{"formula": "amorphous In-Ga oxide (In:Ga = 1:1)", "case": "O atom (bonded to 1 In and 2 Ga; 3.43 Å from the defect) at interstitial H (charge -1; as H on metal; nearest metals In at 1.7 Å, Ga at 2.7 Å, In at 2.8 Å, Ga at 2.8 Å and Ga at 3.4 Å)", "xc": "DFT (r2SCAN)", "remark": "such values missed their lab check; a learned potential made the glass; usually not the lowest form at this charge", "¹⁷O NMR quadrupolar coupling parameter C_Q [MHz]": 6.38, "quadrupole asymmetry parameter η": 0.22}
{"formula": "In-Ga-Zn oxide (amorphous, 2:1:3 metal atomic ratio)", "case": "O atom (neighbours Zn at 1.92 Å (which has 4 O), Zn at 2.01 Å (5 O), In at 2.03 Å (6 O), In at 2.54 Å (5 O)), defect-free, quenched sample 4", "xc": "HSE06 ΔSCF on r2SCAN geometries", "remark": "not checked against measurements; a learned potential made the glass", "O 1s binding energy relative to the average for oxygen in the defect-free film [eV]": -0.36}